DFT results

- gas-phase oxidative addition RhCp + CH3OH → RhH(CH3O)Cp: ωB97X-D3(BJ) Hirshfeld charge q_Rh in reactant 1 0.23 e, d(O–H) of the reacting bond in the second reactant 0.96 Å, O–H Mayer bond order in the second reactant (reacting bond) 0.98, Hirshfeld charge on O in the second reactant -0.26 e
- the gas-phase oxidative addition Rh(acac)(cod) + SiH4 → RhH(SiH3)(acac)(cod), acac: acetylacetonate, cod: 1,5-cyclooctadiene: ωB97X-D3(BJ) Hirshfeld charge q_Rh in reactant 1 0.34 e, d(Si–H) of the reacting bond in the second reactant 1.48 Å, Si–H Mayer bond order in the second reactant (reacting bond) 0.96, Hirshfeld charge on Si in the second reactant 0.29 e
- gas-phase oxidative addition Rh(C2H4)(acac) + SiH4 → RhH(C2H4)(SiH3)(acac), acac: acetylacetonate: ωB97X-D3(BJ) Hirshfeld charge q_Rh in reactant 1 0.33 e, d(Si–H) of the reacting bond in the second reactant 1.48 Å, Si–H Mayer bond order in the second reactant (reacting bond) 0.96, Hirshfeld charge on Si in the second reactant 0.29 e
- the gas-phase oxidative addition Rh(EtCp) + HCl → RhH(EtCp)Cl: ωB97X-D3(BJ) Hirshfeld charge q_Rh in reactant 1 0.23 e, d(Cl–H) of the reacting bond in the second reactant 1.28 Å, Cl–H Mayer bond order in the second reactant (reacting bond) 0.99, Hirshfeld charge on Cl in the second reactant -0.13 e
- gas-phase oxidative addition Rh(C2H4)2(acac) + H2 → RhH2(C2H4)2(acac), acac: acetylacetonate: ωB97X-D3(BJ) Hirshfeld charge q_Rh in reactant 1 0.36 e, H–H distance of the second reactant's reacting bond 0.76 Å, Mayer bond order (MBO) of the second reactant's reacting H–H bond 1.00
- gas-phase oxidative addition of NH3 to RhCl3 to form RhH(NH2)Cl3: ωB97X-D3(BJ) (remark: a ground state's spin is unsure) Hirshfeld charge q_Rh in reactant 1 0.47 e
- gas-phase oxidative addition Rh(C2H4)Cp + SiH2Cl2 → RhH(SiHCl2)(C2H4)Cp: ωB97X-D3(BJ) Hirshfeld charge q_Rh in reactant 1 0.31 e, d(Si–H) of the reacting bond in the second reactant 1.47 Å, Si–H Mayer bond order in the second reactant (reacting bond) 0.94, Hirshfeld charge on Si in the second reactant 0.35 e
- gas-phase oxidative addition Rh(acac)(cod) + HCl → RhH(acac)(cod)Cl, acac: acetylacetonate, cod: 1,5-cyclooctadiene: ωB97X-D3(BJ) Hirshfeld charge q_Rh in reactant 1 0.34 e, d(Cl–H) of the reacting bond in the second reactant 1.28 Å, Cl–H Mayer bond order in the second reactant (reacting bond) 0.99, Hirshfeld charge on Cl in the second reactant -0.13 e
- the gas-phase oxidative addition Rh(CH2CHCH2)(CO)2 + HI → RhH(CH2CHCH2)I(CO)2: ωB97X-D3(BJ) Hirshfeld charge q_Rh in reactant 1 0.16 e, d(I–H) of the reacting bond in the second reactant 1.61 Å, I–H Mayer bond order in the second reactant (reacting bond) 0.99, Hirshfeld charge on I in the second reactant -0.06 e
- gas-phase oxidative addition of SiH4 to RhCl(PF3)2 to form RhH(SiH3)Cl(PF3)2: ωB97X-D3(BJ) Hirshfeld charge q_Rh in reactant 1 0.13 e, d(Si–H) of the reacting bond in the second reactant 1.48 Å, Si–H Mayer bond order in the second reactant (reacting bond) 0.96, Hirshfeld charge on Si in the second reactant 0.29 e
- gas-phase oxidative addition Rh(C2H4)Cp + HI → RhH(C2H4)CpI: ωB97X-D3(BJ) Hirshfeld charge q_Rh in reactant 1 0.31 e, d(I–H) of the reacting bond in the second reactant 1.61 Å, I–H Mayer bond order in the second reactant (reacting bond) 0.99, Hirshfeld charge on I in the second reactant -0.06 e
- gas-phase oxidative addition of SiH4 to RhCl(CO)2 to form RhH(SiH3)Cl(CO)2: ωB97X-D3(BJ) Hirshfeld charge q_Rh in reactant 1 0.27 e, d(Si–H) of the reacting bond in the second reactant 1.48 Å, Si–H Mayer bond order in the second reactant (reacting bond) 0.96, Hirshfeld charge on Si in the second reactant 0.29 e